Calculated properties

Within HSE06 on r2SCAN geometries, MgZnO<sub>2</sub> (Pmc21) with 6.25% of the Mg sites occupied by Mo (1.3×10²¹ cm⁻³) (ordered alloy, periodic array of neutral dopants, at the undoped r2SCAN lattice, site symmetry 1, no spin-orbit coupling) (remark: not checked against measurements) is found to have a theoretical forbidden energy gap of the dopant-free host of 3.844 eV.
A loss peak (mostly the O-H stretch of hydrogen-bonded OH bonded to Hf and Si) in the infrared difference spectrum (after less before, reacting groups only, field normal to the surface, 20 cm-1 line width) of the step O-HfI3* + NH3 → O-HfI2(NH2)* + HI (earlier: HfI4 binds at O-H and loses I as HI) on alpha-cristobalite SiO<sub>2</sub> (101) surface carrying 4.9 × 10¹⁴ single silanols/cm² (supercell cross-section 1.6 nm²) was studied in r2SCAN+rVV10 (remark: such values missed their lab check in r2SCAN+rVV10; the product may have lower forms), where its harmonic frequency equals 3491 1/cm.
Within HISS, near-interface V_Ge in a SiO<sub>2</sub>/Si<sub>0.75</sub>Ge<sub>0.25</sub>(110) stack (Si<sub>0.75</sub>Ge<sub>0.25</sub> strained to the Si lattice) (at a depth of 6.8 Å in the Si<sub>0.75</sub>Ge<sub>0.25</sub> from interface 1, with 1 Ge + 3 Si as nearest neighbors) (remark: one site in one model; a nearby site is lower; a lower state of another sort isn't counted; not converged with the cell's size; the same calculation in HSE06 missed its lab check) is found to have a U_eff (q = 0) of 0.70 eV.
Within RPBE ΔSCF on r2SCAN+rVV10 geometries, an F atom (bonded to Mo; F-Mo 1.85 Å) of intact adsorbed MoF6 on bare Al(111) (coverage 0.91 per nm²) (remark: not checked against measurements; at best metastable, as a reacted form is lower) is found to have a ΔBE(F 1s) vs. F bonded to Mo in MoF<sub>6</sub>(g) (adsorbate-free surface work function Φ added) of -4.95 eV.
Within r2SCAN meta-GGA, an O atom (bonded to 2 Ga and 1 Zn; 2.53 Å from the defect) at interstitial H (charge +1; as a hydroxyl; nearest metals Zn at 2.3 Å, Ga at 2.4 Å, Zn at 2.8 Å, Ga at 3.0 Å and Ga at 3.1 Å) in amorphous gallium-zinc oxide (2:1 Ga:Zn) (remark: such values missed their lab check; a learned potential made the glass) is found to have a ¹⁷O quadrupole coupling C_Q (eQV_zz/h) of 6.27 MHz and an asymmetry η<sub>Q</sub> of the quadrupole coupling tensor of 0.15.
a single F atom inserted into amorphous W<sub>36</sub>Si<sub>14</sub>N<sub>50</sub> (averaged over the simulated samples) was studied in r2SCAN on a learned potential's geometries (remark: an unconverged hop may be higher; a learned potential made the glass), where its mean elementary jump distance along the easiest system-spanning path equals 1.7 Å.
A Cu interstitial in IrSi [Pnma] was studied in r2SCAN meta-GGA (remark: not checked against measurements), where its E<sub>sol</sub>(Cu) vs. bulk Cu equals 1.60 eV.
Within r2SCAN on HSE06 geometries, a complex of a Si atom occupying an Y lattice site and a Zr atom occupying an Y lattice site in C-type Y<sub>2</sub>O<sub>3</sub> (charge +1, spin 1/2, on the Y site with 6 O at a mean 2.28 Å and the Y site with 6 O at a mean 2.28 Å, about C1 symmetry, nucleus: O with 1 Si at 1.66 Å, 2 Y at 2.49 to 2.66 Å and 1 Zr at 2.76 Å, 2.76 Å from the atom with the most spin) (remark: this charge is never the stable one) is found to have a C<sub>Q</sub>(¹⁷O) of -3.89 MHz and a Voronoi spin population of the atom of 0.057 electrons.